Simulation summary

Ga4Al3P2As5 (Imm2, no. 44); HSE; calculated band gap 2.08 eV
MgBeZn2S4 (I-42m, no. 121); HLE16; calculated band gap 4.37 eV
Ca3PSb (Pmmn); GLLB-SC; calculated band gap 1.86 eV
NbPt2S4Te2 (C2/m, no. 12), on the lattice of VPt2S4Te2; HSE06+D3(BJ); calculated band gap 0.00 eV
HfTiVTe6 (P3m1, no. 156), -1.6% biaxial strain in the (0001) plane; r²SCAN+D3(BJ); calculated band gap 0.00 eV
ordered GaP0.875As0.125 (Fmm2, no. 42); SCAN0; calculated band gap 2.96 eV
C18H14O2S2 (P-1, no. 2), at 4 GPa; MGGAC; calculated band gap 0.73 eV
FeSeO (P21/c, no. 14), +2.4% biaxial strain in the (100) plane; GGA-PBEsol; calculated band gap 0.27 eV
Ti3Mo2Cu (P4/mmm, no. 123); HISS; calculated band gap 0.00 eV
Nb2Co3Zn2 (R-3m, no. 166), spins alternating (10-10) planes; GGA-PBEsol; calculated band gap 0.00 eV
hexagonal WSi2, +2% uniaxial strain along [0001], other dimensions held; M06-2X; calculated band gap 2.62 eV; vs measured: WSi2 (hexagonal, P6222): band gap = 0.4 eV (film, from temperature dependence of resistivity, resistivity versus temperature)
C15 ZrCo2 (Fd-3m), +1% biaxial strain in the (001) plane; r²SCAN; calculated band gap 0.00 eV
MgCdZn2O4 (Pm), +2% biaxial strain in the (010) plane; HSE06@PBE; calculated band gap 2.31 eV
Pb4H6Cl10Si4 (P-1), at 3 GPa; SCAN+rVV10; calculated band gap 2.18 eV
cubic CoO (Fm-3m, no. 225); PBEsol+SOC (remark: not the ground state); calculated band gap 0.00 eV
Mg4Nb2O9 (P63/m, no. 176); HSE; calculated band gap 5.67 eV
Mn4Ir3PtSn4 (P-43m), spins parallel; HSE; calculated band gap 0.00 eV
Y2AsPO6 (R3m, no. 160); LMBJ; calculated band gap 5.48 eV
pyrochlore Lu2V2O7, at 8 GPa; r²SCAN; calculated band gap 0.00 eV
Zn2SnGeAs4 (Fmm2); GGA-PBEsol; calculated band gap 0.00 eV
CaCe3Se4 (Cmmm); GGA-PBEsol; calculated band gap 0.00 eV
In2B2N3Sb (Imm2, no. 44); HSE; calculated band gap 0.00 eV
LiFeBr2I2 (C2, no. 5), -0.75% biaxial strain in the (001) plane; HSEsol; calculated band gap 2.60 eV
C10H10F6IN2P (C2/m, no. 12); RS-DDH; calculated band gap 6.52 eV